Simulation summary

amorphous HfO₂ film surface with an areal OH density of 6.7/nm², reaction O-H* + HfCp(NMe2)3 → O-Hf(C5H5)(NMe2)2* + HNMe2 (HfCp(NMe2)3 = (cyclopentadienyl)tris(dimethylamido)hafnium) at a full inhibitor layer of 3-hexyne (bound by hexyne + H* → C6H11*; 2.5 per nm²), less one molecule per cell,, 1.19 nm² cell, gas at 10 Pa
functional: transition-state theory on ωB97M-V//r2SCAN+rVV10
remark: not checked against measurements; a spectator ligand has slipped on or left its metal; includes a rearrangement of the surface; one patch of a glass that a learned potential made; with estimated vibrations
log10 of the net turnover frequency in s⁻¹ at 150 °C, neglecting competing reactions: 1.5
log10 of the net turnover frequency in s⁻¹ at 250 °C, neglecting competing reactions: 0.5
log10 of the net turnover frequency in s⁻¹ at 350 °C, neglecting competing reactions: -0.2

HfO₂ (polar orthorhombic Pca2₁) doped with Ca on 3.12% of the cation sublattice and charge-balanced by vacancies on 1.56% of O sites, (001) film at -2% biaxial strain, one quasi-random Hf31CaO63 cell
functional: r2SCAN+rVV10
ECN of Ca: 5.9
mean interatomic distance from Ca to its bonded neighbors: 2.271 angstrom
ECN of Hf: 6.7
mean interatomic distance from Hf to its bonded neighbors: 2.112 angstrom
ECN of O: 3.4
mean interatomic distance from O to its bonded neighbors: 2.113 angstrom